Computed values

When the activated complex in the gas-phase reaction between MoOF4 and Si(OCH3)(OSiH3)3 yielding MoO(CH3O)F3 and SiF(OSiH3)3 (singlet path; second reactant: a molecular model of a methoxy group; surface modeled: silica) is calculated with ωB97X-D3(BJ), the Si-F distance (forming bond) is 1.82 Å and the Si-F Mayer bond order (forming bond) is 0.58.
When the transition state of the gas-phase oxidative addition Pt(CH3)2(cod) + NH3 → PtH(CH3)2(NH2)(cod) (singlet path; cod: 1,5-cyclooctadiene) is calculated with ωB97X-D3(BJ), the magnitude of the imaginary frequency is 1051 cm-1 and the total Hirshfeld charge on the first reactant's atoms is 0.13 e.